Calculations on an ordered monolayer of the sulfonic acid C4H10O3S (R-SO3H → RSO3* + ½ H2, R = butyl) on bare W(110) substrate (surface density 3.54 molecules per nm², 1 in each cell) with rev-vdW-DF2 (remark: this kind of calculation missed its lab check; such tilts were far too large) yield a chain tilt angle from the surface normal of 70 degrees.